## vacancy on the Ga site near the interface of Al2SiO5 and GaN (0001), 6.1 Å inside GaN from its Ga-polar (0001) interface with Al2SiO5 (interface 1), bonded to 4 N
HSE06 results
remark: one site in one model; this method missed its lab check
ET,vert(-2→-3) − EV(GaN): 2.88 eV
E_rel (q: -2 → -3, after the vertical transition): 0.73 eV
ET,vert(-3→-2) − EV(GaN): 1.60 eV
E_rel (q: -3 → -2, after the vertical transition): 0.55 eV
ΔQ (-2/-3): 2.1 amu^½ Å

## loss of one H atom from adsorbed N2H4 to the Pt(111) surface, leaving NH2NH* and H*
rev-vdW-DF2 results
remark: not checked against measurements
reaction energy with each species adsorbed separately: -0.03 eV

## [Co(C4H5O6)(H2O)4]2+ = [Co(C4H4O6)(H2O)4]+ + H+ (aqueous), ligand, in any protonation state: L-tartrate
r2SCAN-D4/SMD//B3LYP-D4 with 12 explicit outer waters results
remark: the same calculation in ωB97M-V/SMD missed its lab check; the method's mean absolute error on like measurements is 2.6 log units
pKa (25 °C): -0.2

## PH3 adsorbate on fluorinated hexagonal La2O3(0001), σ(F) = 15.0 nm⁻², molecularly adsorbed at 0.83 per nm²
RPBE-D3//r2SCAN+rVV10 results
remark: not checked against measurements; one of several forms of this termination; the surface is metastable, as it has a lower form
adsorption energy, defined as E(adsorbate/surface) − E(surface) − E(free adsorbate): -0.37 eV

## bixbyite yttrium(III) oxide, complex of the oxygen vacancy and germanium substituting for yttrium, charge -1, on the Y site with 6 O at 2.25 to 2.33 Å, atom: Y with 5 O at 2.13 to 2.38 Å, 2.4 Å from the defect
r2SCAN results
Y Bader charge q (ground state): 2.14 e
change in Y Bader charge relative to the perfect crystal: -0.06 e

## MgZnO2 (Pmc21) with 6.25% of the O sites occupied by H (2.6×10²¹ cm⁻³), ordered alloy, periodic array of neutral dopants, site beside 2 Mg and 2 Zn, at the undoped r2SCAN lattice, site symmetry m, no spin-orbit coupling
r2SCAN results
remark: not checked against measurements; another form is close in energy, and other methods may prefer it
Fermi level position above the conduction band edge of the undoped host in the rigid-band approximation (RBA) at the same electron count: 1.563 eV
rigid-band DOS at EF of the host at the same n-type carrier concentration: 3.4e+21 per eV per cm³

## monoclinic hafnium dioxide (space group P21/c), complex of tantalum substituting for hafnium and lutetium substituting for hafnium, minimum-energy configuration at every charge state
r2SCAN results
remark: not checked against measurements
lowest eigenvalue of the elastic dipole tensor in charge state 0 (positive for lattice expansion): -0.4 eV
median of the three elastic dipole tensor eigenvalues for the defect with charge 0 (positive when the crystal tends to expand): 1.5 eV
elastic dipole tensor, max. principal value (q = 0, > 0 for expansion): 3.8 eV

## aqueous Ti-O scission with Cl⁻ as the etching species (Ti(OH)3-OTi(OH)3 cluster for TiO2), 3 additional explicit water molecules, 1 M etchant, pathway in which the metal first binds the incoming group
ωB97M-V/SMD//B3LYP-D4 results
remark: this method missed its lab check; includes the metal's uptake of water; the metal may hold too few waters; forms with a further bridge, which can be much lower, were left out
relative electronic energy of TS1 (Ti–Cl bond forming, separated reactants = 0): -38.1 kJ/mol
electronic energy, with respect to the isolated reactants, of the intermediate with the bond unbroken and a new group other than H2O bound to the metal centre: -66.4 kJ/mol
electronic energy of the second transition state (Ti–O bond breaking) with respect to the isolated reactants: -41.5 kJ/mol
relative electronic energy of the product complex (separated reactants set to zero): -36.7 kJ/mol

## inward diffusion of B at the Al/Rh-terminated RhAl(110) surface, 1.3 B atoms/nm², from its most stable site up to 2.15 Å deep to that 2.15 to 4.3 Å deep
RPBE on rescaled rev-vdW-DF2 geometries results
remark: not checked against measurements
overall electronic energy barrier (w/o ZPVE): 2.14 eV

## bare Ir(111), reaction WF6 → WF5* + F* (dissociative adsorption), 1.02 nm² cell
transition-state theory on rev-vdW-DF2//r2SCAN+rVV10 results
remark: r2SCAN+rVV10 missed its lab check on barriers; the saddle may be that of another motion
common logarithm of the barrier-crossing frequency per free site, in s⁻¹, from the gas at 1 Torr and 100 °C: -7.2
common logarithm of the barrier-crossing frequency per free site, in s⁻¹, from the gas at 1 Torr and 200 °C: -5.4
common logarithm of the barrier-crossing frequency per free site, in s⁻¹, from the gas at 1 Torr and 300 °C: -4.2
common logarithm of the barrier-crossing frequency per free site, in s⁻¹, from the gas at 1 Torr and 400 °C: -3.4
log k (base 10, s⁻¹) referenced to the adsorbed state, T = 100 °C: 0.7
log k (base 10, s⁻¹) referenced to the adsorbed state, T = 200 °C: 3.0

## thermal ALD of PtSi on Si-terminated PtSi(011) (axes b < a < c) from Pt(MeCp)(CH3)3, then Si3H8, doses: 10 Pa for 2 s then 100 Pa for 10 s, with 5 s purges
a mean-field microkinetic model on r2SCAN+rVV10//rev-vdW-DF2 (worse than guessing on published processes) results
remark: this model missed its lab check; growth from the precursor alone may be false; the model has no sink for the precursor's carbon, so any that stays limits growth; saturation is unsure, as dense layers rebuild the surface; no growth of PtSi; that may be false, as this functional puts deposition too far uphill
net growth per cycle (GPC) of Pt at 100 °C: 0.00 atoms/nm²
net growth per cycle (GPC) of Si at 100 °C: 0.00 atoms/nm²
net growth per cycle (GPC) of Pt at 200 °C: 0.00 atoms/nm²
net growth per cycle (GPC) of Si at 200 °C: 0.00 atoms/nm²

## clean RuO2(110) with adsorbed OH, molecularly adsorbed at 0.85 per nm²
rev-vdW-DF2 results
remark: the same calculation in r2SCAN+rVV10 missed its lab check
adsorption energy, defined as E(adsorbate/surface) − E(surface) − E(free adsorbate): -3.08 eV

## reaction Co(tmeda)Cl2* → Co(CH3N(CH2)CH2CH2N(CH3)CH3)Cl2* + H* on Si-terminated CoSi2(111) precovered with 6.1 Co per nm², 1.49 nm² cell, tmeda: tetramethylethylenediamine
harmonic transition-state theory on rev-vdW-DF2 results
remark: this method missed its lab check on clean surfaces' barriers; the barrier may be too high, as the path starts above the reactants' lowest state; may be too fast, as any rise to the separated fragments isn't counted
log₁₀ of the surface reaction probability per collision from the gas phase at 300 °C: 0.0

## rhombohedral barium titanium oxide, potassium substituting for titanium
r2SCAN results
nearest-neighbour distance dNN of K (neighbour: O), charge +1: 2.34 angstrom
off-center distance of the K dopant, charge state +1: 0.51 angstrom
nearest-neighbour distance dNN of K (neighbour: O), charge -1: 2.34 angstrom
off-center distance of the K dopant, charge state -1: 0.47 angstrom
nearest-neighbour distance dNN of K (neighbour: O), charge -3: 2.30 angstrom
off-center distance of the K dopant, charge state -3: 0.09 angstrom

## solid Cd(C6H12N2)(Me)2 (C6H12N2 has SMILES C1CN2CCN1CC2), molecular crystal, space group Pnma, 4 formula units per primitive cell
r2SCAN+rVV10//rev-vdW-DF2 results
remark: the same calculation in rev-vdW-DF2 missed its lab check on differences between like compounds; melting and decomposition are ignored; a very soft mode may overstate the entropy and pressure
common logarithm of the equilibrium vapor pressure in Pa at 25 °C: -4.8
common logarithm of the equilibrium vapor pressure in Pa at 75 °C: -1.9
common logarithm of the equilibrium vapor pressure in Pa at 125 °C: 0.3
common logarithm of the equilibrium vapor pressure in Pa at 175 °C: 2.0
T_sub at a vapor pressure of 1 Torr: 452 K

## adsorbed atomic Ni on Si-terminated NiSi2(111) precovered with 5.2 × 10¹⁴ Cl atoms/cm², 1.15 nm² of surface per periodic cell
rev-vdW-DF2 results
shortest Ni-Si distance (adsorbate Ni, surface Si): 2.19 angstrom
shortest bond from adsorbate Ni to surface Ni: 2.57 angstrom

## aqueous cleavage of the Si-Si bond of Si(OH)-Si at a corner of a ten-atom cage cut from silicon and capped with H, as on a (111) face (a cluster model of silicon) by water (helped by H3PO4), associative alternative to the lowest reaction path identified, at 1 M etchant with 3 more explicit waters
ωB97M-V/SMD//B3LYP-D4 results
remark: this method missed its lab check; the vibrations don't confirm a saddle
largest free energy barrier at 25 °C measured from the reactants or any preceding minimum: 112.2 kJ/mol

## F on O's site in amorphous In-Ga-Zn oxide (In:Ga:Zn = 1:4:1), mean over sites, Fermi level at the conduction band minimum, against ½F2 and ½O2
HSE06 results
remark: a learned potential made the glass; not checked against measurements
formation energy of the defect in the +1 charge state: -0.44 eV

## an adlayer of NiCp on Al-terminated NiAl(100), 1.0 nm² cell
r2SCAN+rVV10//rev-vdW-DF2 results
remark: not checked against measurements
average formation energy per adsorbate at a coverage of 1.0 nm⁻², relative to bulk Ni and gas-phase CH4 and H2: 4.10 eV
average formation energy per adsorbate at a coverage of 2.0 nm⁻², relative to bulk Ni and gas-phase CH4 and H2: 4.21 eV
average formation energy per adsorbate at a coverage of 3.0 nm⁻², relative to bulk Ni and gas-phase CH4 and H2: 4.34 eV
average formation energy per adsorbate at a coverage of 4.0 nm⁻², relative to bulk Ni and gas-phase CH4 and H2: 4.88 eV

## HF2⁻-induced splitting of Si(OH)2F-OSiH3 (SiO2 model cluster) at its Si–O bond under aqueous conditions, with 6 extra explicit water molecules and 1 M etchant, via an associative route
ωB97M-V/C-PCM//B3LYP-D4 results
remark: this method missed its lab check
largest free energy barrier at 25 °C measured from the reactants or any preceding minimum: 42.9 kJ/mol
per-bond log10 TST rate (rate in s⁻¹) for 1 M etchant at T = 25 °C: 5.3

## OH-covered wurtzite ZnO(0001) with 5.6 bridging OH groups per nm², reaction O-InEt2* + H2O → O-InEt(OH)* + C2H6 (co-reactant's ligand exchange; following O-H* + InEt3 → O-InEt2* + C2H6; the grafted In is bonded to one O and one OH of the surface), cell cross-section 1.08 nm² parallel to the surface
r2SCAN+rVV10 results
remark: the polar slab has an unscreened field; the saddle covers only a later part of the step
net Bader charge of the reacting In atom at the saddle point: 1.54 e
net Bader charge of the reacting C atom at the saddle point: -0.37 e

## GaAlAs2 (P-4m2) with Si on 12.5% of the Al sites (1.4×10²¹ cm⁻³), ordered alloy, periodic array of neutral dopants, at the undoped r2SCAN lattice
r2SCAN results
remark: not checked against measurements
spin–orbit coupling (SOC) contribution to the Fermi level position above the conduction band bottom for rigid-band filling of the pure host to the same electron density: -0.001 eV

## the reactant complex of the gas-phase protolysis ScCp2Cl + N2H4 → Sc(NH2NH)Cp2 + HCl, singlet
ωB97X-D3(BJ) results
molar entropy at 298 K and 1 bar referenced to the isolated reactants: -180.7 J/(mol K)
sum of Hirshfeld atomic charges Σq over the fragment from reactant 1: -0.21 e

## amorphous In-Zn-O with In:Zn = 5:1, In atom (bonded to 6 O; 3.08 Å from the defect) at interstitial H (charge +1; as a hydroxyl; nearest metals Zn at 2.4 Å, In at 2.6 Å, In at 2.7 Å, In at 3.0 Å and In at 3.1 Å)
r2SCAN results
remark: such values missed their lab check, which had only other elements; a learned potential made the glass
nuclear quadrupole interaction constant C_Q(¹¹⁵In): -300 MHz
quadrupole asymmetry parameter η: 0.27